An In atom (bonded to 6 O; 3.41 Å from the defect) at interstitial H (charge +1; as a hydroxyl; nearest metals In at 2.5 Å, In at 2.6 Å, In at 2.7 Å, In at 2.7 Å and Ga at 3.2 Å) in amorphous In-Ga oxide (In:Ga = 2:1) was studied in LAK on r2SCAN geometries (remark: such values missed their lab check, which had only other elements; a learned potential made the glass), where its ¹¹⁵In C_Q equals 308 MHz.

Within DFT (r2SCAN), an In atom (neighbours O at 2.06, 2.10, 2.14, 2.19 and 2.45 Å; nearest metal In at 3.09 Å; 2.26 Å from the defect) at an O vacancy (charge +2; the missing O was bonded to 3 In; nearest metals In at 2.3 Å, In at 2.5 Å, In at 2.8 Å, In at 3.0 Å and In at 3.1 Å) in amorphous indium gallium zinc oxide with an atomic ratio of In:Ga:Zn = 4:1:1 (remark: such values missed their lab check, which had only other elements; a learned potential made the glass) is found to have a ¹¹⁵In C_Q of 168 MHz and an EFG tensor asymmetry of 0.71.

Within HSE06 on r2SCAN geometries, an In atom (neighbours O at 2.07, 2.15, 2.19, 2.29 and 2.42 Å; H at 1.91 Å; nearest metal In at 3.22 Å; 1.91 Å from the defect) at an O vacancy holding one H (charge -1; as H on metal; the missing O was bonded to 3 In; nearest metals In at 1.8 Å, In at 2.1 Å, In at 2.4 Å, In at 3.4 Å and In at 3.6 Å) in amorphous InZnO_x (In/Zn = 5/1) (remark: such values missed their lab check, which had only other elements; a learned potential made the glass; it may ionize in a larger cell; metals trap two of the electrons, and in HSE06 such forms are almost never as stable as charge +1) is found to have a ¹¹⁵In C_Q of 243 MHz and an EFG tensor asymmetry of 0.73.

An In atom (bonded to 6 O at 2.07 to 2.64 Å) in amorphous In-Ga-Zn oxide (In:Ga:Zn = 5:1:3) (defect-free, quenched sample 6) was studied in DFT (r2SCAN) (remark: such values missed their lab check, which had only other elements; a learned potential made the glass), where its ¹¹⁵In C_Q equals 234 MHz and its EFG tensor asymmetry equals 0.68.